the reaction Ir(Me-amd)(CO)2(g) → Ir(s) + CH3NC(CH3)NCH2(g) + 2 CO(g) + 1/2 H2(g), Me-amd: N,N'-dimethylacetamidinate by ωB97M(2) with measured sublimation enthalpies (remark: the same calculation in ωB97M-V missed its lab check) → ΔH$_{rxn}$(298 K) 2.52 eV
reaction Rh(acac)(CO)2(g) + 27/2 O3(g) → Rh(s) + 7 CO2(g) + 27/2 O2(g) + 7/2 H2O(g), acac: acetylacetonate by ωB97M-V with measured sublimation enthalpies (remark: this method missed its lab check) → ΔH$_{rxn}$(298 K) -55.86 eV
the reaction MoI4(g) + 4/3 SiH3CH3(g) → Mo(s) + 4/3 SiI3CH3(g) + 2 H2(g) by CCSD(T) with measured sublimation enthalpies → ΔH$_{rxn}$(298 K) -2.82 eV
reaction Ti(CH3CH(CH3)O)4(g) + 27/11 Al(CH3)3(g) → TiAl(s) + 16/11 Al(CH3CH(CH3)O)(CH3)2(g) + 28/11 CH3CHCH2(g) + 7/11 CH3CCH(g) + 28/11 CO(g) + 147/22 H2(g) by ωB97M-V with measured sublimation enthalpies and rev-vdW-DF2's formation energy of the solid (remark: this method missed its lab check) → ΔH$_{rxn}$(298 K) 8.90 eV